MgCdTe2 (space group P-4m2), -1.2% biaxial strain in the (001) plane by GW (G0W0@r2SCAN) -> computed minimum direct energy gap 2.706 eV
RhCdTlCl6 (space group #149), under biaxial strain of -1% in the (10-10) plane by HSE06 -> lattice parameter c 7.036 Å, density 4.029 g cm⁻³, average nearest-neighbor distance ⟨dNN⟩ 2.471 Å, minimum first-shell distance around Tl 3.210 Å, largest Tl–ligand distance in the first coordination shell 3.244 Å, perpendicular strain ε⊥ along the (10-10) normal 0.840 %
InNaCs2I4 (space group #10), under biaxial strain of +2% in the (001) plane by r²SCAN -> lowest optical-branch frequency at the BZ center (negative for an imaginary mode) 14.96 cm-1, mean electronic dielectric constant ε∞ 3.359, isotropically averaged refractive index n(λ → ∞) 1.833
TaSr3N3 (space group #63), lattice fixed to that of Ca3TaN3 by HSE12s -> computed minimum direct energy gap 1.974 eV
NiAg5 (space group Cmmm) by r²SCAN -> density of states N(E) averaged over approximately EF ± 0.2 eV 0.357 states/eV per atom
PbBi2CdO6 (space group #146) by r2SCAN+rVV10 -> enthalpy of formation -1.24 eV atom⁻¹
BiGaK2O4 (space group #10) by HISS+SOC (remark: without LO-TO splitting) -> ω_max(Γ) 537 cm-1
Ti2HfSi6 (space group #21) by PBEsol+DMFT -> largest local d moment surviving at long times in the paramagnet 0.053 μ_B, maximum equal-time d-shell moment 1.627 μ_B, quasiparticle mass enhancement 1.072